Relaxed structures from a DFT study of an extra Cl atom in amorphous Ta4N

They can include metastable forms, forms that only their symmetry keeps from distorting, and reference structures, such as a clean host or a free molecule. Many lattices were held, and may come from another functional. Learned potentials proposed many of the starting structures, and made any amorphous part.

A cell of the glass after its guest was taken out (20 N and 80 Ta atoms), relaxed in r2SCAN:
100
Lattice="11.2213 0.068 -0.0303 0.0687 11.5774 -0.05 -0.0259 -0.0504 12.1543" pbc="T T T"
Ta 4.796 2.26 0.161
Ta 4.305 9.637 0.17
N 8.665 0.813 0.298
N 9.613 3.377 0.449
Ta 3.953 5.011 0.581
Ta 8.475 8.704 0.619
N 6.337 9.163 0.617
Ta 6.088 6.952 0.654
N 0.444 11.411 0.701
Ta 8.961 5.465 0.931
N 2.902 1.648 1.045
Ta 6.931 11.515 1.006
Ta 3.151 7.503 1.179
N 6.61 2.131 1.255
Ta 11.166 7.724 1.459
Ta 1.727 9.933 1.647
Ta 0.077 3.95 1.694
Ta 6.322 4.209 1.864
Ta 8.707 2.203 1.951
Ta 3.779 0.107 2.236
Ta 1.05 1.348 2.182
N 9.336 7.205 2.193
N 8.26 10.171 2.226
Ta 10.324 10.855 2.308
Ta 3.236 3.269 2.458
N 1.782 8.065 2.626
Ta 5.991 9.154 2.686
N 5.861 11.286 2.869
Ta 7.583 6.452 3.037
Ta 1.906 5.973 3.166
Ta 4.787 6.365 3.179
Ta 5.844 1.834 3.267
Ta 8.83 8.733 3.715
Ta 10.256 5.865 3.931
Ta 7.894 11.589 3.88
N 6.361 5.08 4.028
Ta 3.34 8.671 4.027
Ta 0.448 8.525 4.12
Ta 10.284 1.802 4.215
Ta 1.702 11.103 4.378
Ta 1.183 3.725 4.536
Ta 8.001 3.728 4.599
N 10.116 3.91 4.569
Ta 3.155 1.7 4.696
Ta 4.8 3.958 4.798
Ta 5.106 11.006 4.845
N 4.78 7.418 5.099
Ta 10.163 10.721 5.271
N 3.357 10.041 5.636
Ta 6.719 6.752 5.65
Ta 3.495 5.979 5.895
Ta 0.877 6.442 6.218
Ta 7.506 9.544 6.159
Ta 5.535 1.798 6.347
Ta 9.927 8.161 6.327
Ta 8.456 1.266 6.482
Ta 0.401 1.069 6.689
Ta 10.496 3.76 6.692
Ta 4.63 8.732 6.742
Ta 1.411 9.508 6.667
Ta 2.582 3.289 6.998
Ta 3.284 0.064 7.119
N 8.07 7.571 7.239
Ta 5.224 4.339 7.611
Ta 9.827 10.701 8.048
N 2.05 1.439 8.09
Ta 9.479 6.122 8.149
Ta 6.296 11.048 8.065
Ta 2.924 7.121 8.245
Ta 7.905 4.095 8.446
Ta 6.38 6.893 8.351
N 8.105 0.475 8.511
N 10.302 4.034 8.745
Ta 0.287 8.339 8.786
N 4.83 8.189 8.932
Ta 9.606 1.894 9.035
Ta 0.845 5.498 8.994
Ta 6.611 1.979 9.098
Ta 8.587 8.622 9.179
Ta 1.093 11.502 9.235
Ta 3.772 1.848 9.341
Ta 0.938 2.771 9.287
Ta 3.588 9.866 9.345
Ta 3.3 4.52 9.716
N 10.273 0.054 10.108
Ta 8.267 11.34 10.518
Ta 6.327 9.066 10.591
Ta 5.869 4.492 10.686
Ta 7.807 6.289 10.683
Ta 4.305 6.978 10.668
Ta 5.221 0.022 10.763
Ta 10.108 4.289 10.791
Ta 10.359 7.176 10.901
Ta 1.787 8.44 11.092
Ta 10.749 9.975 11.443
Ta 7.763 2.593 11.584
Ta 2.257 0.112 11.738
Ta 10.622 1.468 11.736
Ta 1.881 2.96 11.88
Ta 1.272 5.598 11.923

A cell of the glass after its guest was taken out (20 N and 80 Ta atoms), relaxed in r2SCAN:
100
Lattice="11.2213 0.068 -0.0303 0.0687 11.5774 -0.05 -0.0259 -0.0504 12.1543" pbc="T T T"
Ta 4.309 9.641 0.141
Ta 4.767 2.261 0.177
N 8.693 0.761 0.331
N 9.599 3.349 0.518
Ta 3.939 5.032 0.639
Ta 6.088 6.945 0.604
Ta 8.471 8.696 0.598
N 6.34 9.164 0.578
N 0.459 11.407 0.676
Ta 8.954 5.462 0.95
Ta 6.935 11.513 1.008
N 2.907 1.657 1.065
Ta 3.15 7.534 1.179
N 6.586 2.112 1.27
Ta 11.169 7.767 1.461
Ta 1.73 9.954 1.632
Ta 11.206 3.963 1.813
Ta 6.295 4.193 1.874
Ta 8.689 2.155 1.995
Ta 3.783 0.105 2.241
Ta 1.076 1.329 2.187
N 9.339 7.235 2.186
N 8.244 10.15 2.224
Ta 10.292 10.864 2.243
Ta 3.23 3.292 2.502
N 1.784 8.094 2.631
Ta 5.994 9.153 2.643
N 5.861 11.285 2.874
Ta 7.574 6.503 2.992
Ta 1.877 6.008 3.202
Ta 4.775 6.367 3.163
Ta 5.824 1.835 3.294
Ta 8.825 8.751 3.738
Ta 10.26 5.93 3.923
Ta 7.887 11.567 3.869
N 6.384 5.105 3.958
Ta 3.357 8.705 3.999
Ta 0.448 8.54 4.141
Ta 10.347 1.771 4.209
Ta 8.084 3.753 4.435
Ta 1.718 11.111 4.386
N 10.204 3.91 4.502
Ta 1.209 3.788 4.628
Ta 3.171 1.73 4.711
Ta 4.915 3.993 4.899
Ta 5.134 11.002 4.859
N 4.799 7.461 5.057
Ta 10.174 10.724 5.284
Ta 6.74 6.744 5.606
N 3.358 10.04 5.628
Ta 3.479 6.004 5.81
Ta 7.526 9.536 6.209
Ta 0.877 6.421 6.285
Ta 9.916 8.1 6.344
Ta 5.569 1.84 6.406
Ta 8.466 1.269 6.467
Ta 0.431 1.1 6.683
Ta 10.379 3.745 6.695
Ta 4.622 8.718 6.729
Ta 1.438 9.468 6.667
Ta 3.286 0.066 7.093
Ta 2.621 3.328 7.056
Ta 7.518 4.001 7.205
N 8.109 7.525 7.251
Ta 5.042 4.467 7.844
N 2.053 1.417 8.089
Ta 9.806 10.721 8.065
Ta 6.317 11.119 8.085
Ta 2.96 7.051 8.21
Ta 9.482 5.961 8.295
Ta 6.408 6.959 8.321
N 8.088 0.534 8.513
N 10.472 4.05 8.829
Ta 0.281 8.327 8.784
N 4.837 8.201 8.941
Ta 9.504 2.066 9.037
Ta 6.654 2.136 9.143
Ta 0.914 5.479 9.131
Ta 8.609 8.607 9.211
Ta 1.09 11.434 9.201
Ta 3.81 1.749 9.305
Ta 0.931 2.682 9.311
Ta 3.591 9.866 9.336
Ta 3.273 4.36 9.961
N 10.27 0.121 10.059
Ta 6.306 9.055 10.542
Ta 8.283 11.343 10.516
Ta 4.272 6.916 10.635
Ta 7.817 6.234 10.651
Ta 5.265 0.036 10.778
Ta 5.877 4.472 10.752
Ta 10.193 4.246 10.893
Ta 10.346 7.154 10.916
Ta 1.795 8.412 11.069
Ta 10.757 9.967 11.395
Ta 2.265 0.146 11.71
Ta 10.596 1.437 11.725
Ta 7.77 2.567 11.656
Ta 1.832 2.99 11.956
Ta 1.212 5.61 12.078

A cell of the glass with one added Cl atom (1 Cl, 20 N and 80 Ta atoms), relaxed in r2SCAN:
101
Lattice="11.2213 0.068 -0.0303 0.0687 11.5774 -0.05 -0.0259 -0.0504 12.1543" pbc="T T T"
Ta 1.281 5.704 0.021
Ta 4.319 9.674 0.134
Ta 4.845 2.275 0.231
N 8.701 0.803 0.294
N 9.615 3.332 0.575
Ta 3.972 5.067 0.638
Ta 6.069 7.02 0.576
Ta 8.499 8.68 0.563
N 6.368 9.227 0.609
N 0.511 11.423 0.681
Ta 8.94 5.466 0.901
Ta 6.964 11.511 0.971
N 2.973 1.649 1.073
Ta 3.164 7.566 1.136
N 6.662 2.129 1.343
Ta 11.257 7.9 1.408
Ta 1.81 10 1.637
Ta 11.236 3.897 1.844
Ta 6.309 4.223 1.883
Ta 8.761 2.097 2.032
N 9.348 7.301 2.028
N 8.402 10.111 2.112
Ta 1.136 1.327 2.181
Ta 3.88 0.13 2.256
Ta 10.436 10.828 2.353
Ta 3.262 3.295 2.501
N 1.841 8.14 2.635
Ta 5.985 9.162 2.677
Ta 7.555 6.565 2.865
N 5.961 11.312 2.881
Ta 1.924 6.048 3.196
Ta 4.733 6.431 3.154
Ta 5.914 1.881 3.43
Ta 10.358 6.155 3.509
Ta 8.874 8.697 3.708
Ta 7.97 11.391 3.728
N 6.266 5.235 3.905
Ta 3.404 8.843 3.959
N 8.118 1.839 4.144
Ta 10.367 1.642 4.22
Ta 0.506 8.478 4.193
Ta 1.639 11.165 4.383
Ta 7.639 3.819 4.504
Ta 1.335 3.742 4.612
Ta 3.203 1.73 4.707
Cl 10.049 4.155 4.745
Ta 4.75 4.121 4.929
N 4.768 7.56 5.022
Ta 5.248 11.147 4.953
Ta 10.213 10.609 5.316
Ta 6.745 6.792 5.477
N 3.41 10.107 5.616
Ta 3.312 6.177 5.769
Ta 7.506 9.739 6.032
Ta 8.219 1.226 6.354
Ta 0.701 6.395 6.411
Ta 9.512 7.936 6.416
Ta 5.395 2.067 6.596
Ta 0.436 1.093 6.704
Ta 4.736 8.77 6.699
Ta 1.615 9.373 6.654
N 8.158 6.35 6.935
Ta 10.681 3.682 6.991
Ta 3.275 0.087 7.09
Ta 2.61 3.321 7.118
Ta 7.516 4.245 7.195
Ta 4.959 4.729 7.873
N 2.038 1.389 8.129
Ta 9.712 10.759 8.057
Ta 6.269 11.253 8.068
Ta 2.976 7.174 8.198
Ta 6.617 7.083 8.293
Ta 9.586 5.886 8.408
N 8.055 0.642 8.511
Ta 0.199 8.332 8.716
N 4.98 8.316 8.895
N 10.601 4.065 8.994
Ta 9.482 2.119 9.059
Ta 6.639 2.252 9.149
Ta 1.053 5.499 9.24
Ta 1.078 11.377 9.196
Ta 3.823 1.72 9.316
Ta 3.651 9.898 9.342
Ta 0.98 2.631 9.438
Ta 8.702 8.69 9.468
N 10.262 0.158 10.046
Ta 3.354 4.334 10.025
Ta 8.278 11.425 10.486
Ta 4.327 6.944 10.57
Ta 6.334 9.12 10.556
Ta 7.858 6.312 10.653
Ta 5.295 0.088 10.839
Ta 5.929 4.542 10.785
Ta 10.456 7.15 10.942
Ta 10.289 4.238 11.002
Ta 1.818 8.41 10.99
Ta 10.818 9.994 11.38
Ta 2.317 0.176 11.681
Ta 7.803 2.612 11.676
Ta 10.629 1.425 11.753
Ta 1.91 3.023 12.006
